{"formula": "rhombohedral Mo3TiN4", "sg": "No. 166", "xc": "MACE-MPA-0 (machine-learned potential)", "single-crystal elastic constant C11 [GPa]": 440.8, "single-crystal elastic constant C12 [GPa]": 228.7, "single-crystal elastic constant C13 [GPa]": 216.4, "single-crystal elastic constant C33 [GPa]": 403.5, "single-crystal elastic constant C44 [GPa]": -581.1}
{"formula": "HfZr2NbO8", "sg": "I-42m", "xc": "PET-OMat-S (machine-learned potential)", "single-crystal elastic constant C11 [GPa]": 385.5, "single-crystal elastic constant C12 [GPa]": 108.1, "single-crystal elastic constant C13 [GPa]": 48.18, "single-crystal elastic constant C33 [GPa]": 253.3, "single-crystal elastic constant C44 [GPa]": -9.17}